Calculations on the (10-10) face of Y6ZnGe2S14 (P3, trigonal) (outermost layer S, subsurface S and Y, from the bulk band edges) with r²SCAN yield an E_vac − E_VBM of 6.19 eV.
Calculations on a silicon-site vacancy (V_Si) in CaAl2SiO6 (Cc, monoclinic) with r2SCAN with HSE06 band edges (remark: further charges may be stable) yield an emission FWHM at room temperature for electron capture in charge state -2 of 0.71 eV.
Calculations on the (01-12) face of potassium hexafluoroaurate(V) (R-3m, rhombohedral) (outermost layer F, subsurface 2 F) with r²SCAN yield a theoretical band gap at the surface of 2.46 eV.
With r2SCAN with HSE06 band edges, we obtain for a strontium-site vacancy (V_Sr) in tetragonal strontium magnesium tungstate (remark: further charges may be stable) a ZPL energy for electron capture by the -1 charge state of 3.34 eV, a relaxation energy for electron capture in charge state -1 of 1.36 eV, an average phonon energy for electron capture in charge state -1 of 50 meV, a lower bound on the HR factor for electron capture at charge -1 of 27.3, a classical CC-diagram barrier to nonradiative electron trapping by a defect of charge -1 of 0.73 eV and a peak photon energy emitted if electron capture by the -1 charge state is radiative of 1.98 eV.
Calculations on a neutral Ta vacancy in Ta3Ga2 (P4/mbm) (site 4h at 0.18 0.68 0.5, Ta-rich) with r²SCAN yield an E_f of 3.11 eV.
Calculations on tungsten in an interstitial position (W_i) in C-type scandium sesquioxide with HSE (remark: further charges may be stable) yield an ε(+5/+6) − Ev of 1.47 eV, an Ec − ε(+5/+6) of 4.25 eV, an ε(+4/+5) − Ev of 1.81 eV, an Ec − ε(+4/+5) of 3.91 eV, an ε(+3/+4) − Ev of 2.26 eV and an Ec − ε(+3/+4) of 3.45 eV.
Calculations on the (100) surface of LiIO3 (Pna21) (ending in Li over O) with r²SCAN yield a mean tensile surface stress (τ11 + τ22)/2 of -0.7 N/m.
With r²SCAN, we obtain for a random mixed crystal of Fe1.5Ni1.5Ge (Pm-3m, cubic) an alloy formation energy relative to the end members of 51.9 meV per atom, a regular-solution coefficient of the mixing energy of 0.277 eV per shared site, a total spin moment per atom of 1.05 μB/atom, a D_calc of 8.65 g/cm3 and a (V − V_Vegard)/V_Vegard of 0.7 %.